Simulation summary

[r2SCAN] AlInPd₄ (space group Pmn2₁, no. 31), (120) surface plane: r2SCAN molecular adsorption energy of H₂ = -0.27 eV
[r2SCAN] ReWO₆ (space group P6/mmm, no. 191), (0001) surface plane: r2SCAN molecular adsorption energy of H₂ = -0.12 eV
[r2SCAN] Zr32C31 (space group Pm-3m), (100) surface: r2SCAN molecular adsorption energy of H₂ = -0.16 eV
[r2SCAN] Sn₄CoV (space group P4/nbm, no. 125), (001) surface plane: r2SCAN molecular adsorption energy of H₂ = -0.78 eV
[r2SCAN] chromia (space group Pbcn, no. 60), (100) surface plane: r2SCAN molecular adsorption energy of H₂ = -0.26 eV
[r2SCAN] TiZnAl17As19 (space group P1), (2-53) surface: r2SCAN molecular adsorption energy of H₂ = -0.41 eV
[r2SCAN] Li10Mg4O9 (space group P42/nmc), (301) surface: r2SCAN molecular adsorption energy of H₂ = -0.08 eV
[r2SCAN] W₃K₃O₁₀ (space group Cmcm, no. 63), (010) surface plane: r2SCAN molecular adsorption energy of H₂ = -0.05 eV
[r2SCAN] LiPd2ScTe2 (space group I-42d), (110) surface: r2SCAN molecular adsorption energy of H₂ = -0.22 eV
[r2SCAN] KSiON (space group Cmce, no. 64), (010) surface plane: r2SCAN molecular adsorption energy of H₂ = -0.09 eV
[r2SCAN] Nb₄PbNa₃O₁₂ (space group Im3̄, no. 204), (100) surface plane: r2SCAN molecular adsorption energy of H₂ = -0.07 eV
[r2SCAN] HfGe (space group Cmcm, no. 63), (010) surface plane: r2SCAN molecular adsorption energy of H₂ = -0.31 eV
[r2SCAN] CoPS (space group P213), (100) surface: r2SCAN molecular adsorption energy of H₂ = -0.31 eV
[r2SCAN] K2CaSnO4 (space group P2/c), (10-1) surface: r2SCAN molecular adsorption energy of H₂ = -0.10 eV
[r2SCAN] Ba3TiO5 (space group P4/ncc), (101) surface: r2SCAN molecular adsorption energy of H₂ = -0.12 eV
[r2SCAN] HfCa₂O₄ (space group Pbam, no. 55), (111) surface plane: r2SCAN molecular adsorption energy of H₂ = -0.15 eV
[r2SCAN] ZrSc₅Ge₃Se₃ (space group Cm, no. 8), (101̄) surface plane: r2SCAN molecular adsorption energy of H₂ = -0.31 eV
[r2SCAN] ReLaBa₂O₆ (space group P2₁, no. 4), (100) surface plane: r2SCAN molecular adsorption energy of H₂ = -0.13 eV
[r2SCAN] Ga₂ZnCu₃Ni₈Ge₅ (space group Amm2, no. 38), (001) surface plane: r2SCAN molecular adsorption energy of H₂ = -0.34 eV
[r2SCAN] CuGe₆₄ (space group R3̄m, no. 166), (101̄1) surface plane: r2SCAN molecular adsorption energy of H₂ = -0.07 eV
[r2SCAN] SnNi₂Mg₃ (space group Fd3̄m, no. 227), (100) surface plane: r2SCAN molecular adsorption energy of H₂ = -0.42 eV
[r2SCAN] tantalum pentoxide (space group C2/c, no. 15), (001) surface plane: r2SCAN molecular adsorption energy of H₂ = -0.13 eV
[r2SCAN] Au₆NiLi (space group Pmmm, no. 47), (101) surface plane: r2SCAN molecular adsorption energy of H₂ = -0.33 eV
[r2SCAN] Al₂Ga₂Rh₂Mn (space group R3̄m, no. 166), (011̄5) surface plane: r2SCAN molecular adsorption energy of H₂ = -0.37 eV
[r2SCAN] Th₅Mn₂Ni₂N₉ (space group Immm, no. 71), (001) surface plane: r2SCAN molecular adsorption energy of H₂ = -0.07 eV
[r2SCAN] MoGeSi (space group Cmcm), (001) surface: r2SCAN molecular adsorption energy of H₂ = -0.61 eV
[r2SCAN] NaZr3Se6 (space group P-31m), (0001) surface: r2SCAN molecular adsorption energy of H₂ = -0.08 eV
[r2SCAN] GaLa₆Te₅ (space group P3̄m1, no. 164), (011̄2) surface plane: r2SCAN molecular adsorption energy of H₂ = -0.21 eV
[r2SCAN] TaHf₄ScO₁₂ (space group Cmm2, no. 35), (100) surface plane: r2SCAN molecular adsorption energy of H₂ = -0.27 eV
[r2SCAN] Zr5Pd5Cu2Au8 (space group P2/c), (010) surface: r2SCAN molecular adsorption energy of H₂ = -0.36 eV
[r2SCAN] Nb₂Ba₇O₁₂ (space group P2/c, no. 13), (100) surface plane: r2SCAN molecular adsorption energy of H₂ = -0.12 eV
[r2SCAN] Zr₃Ca₂O₈ (space group P1̄, no. 2), (122) surface plane: r2SCAN molecular adsorption energy of H₂ = -0.12 eV